Computed values

A statistically disordered mixed crystal of V$_{0.25}$Fe$_{0.75}$ [Im$\bar{3}$m] was studied in r²SCAN, where its mean absolute spin magnetic moment within Fe atomic spheres equals 2.58 Bohr magnetons and its mean absolute spin magnetic moment within V atomic spheres equals 1.32 Bohr magnetons.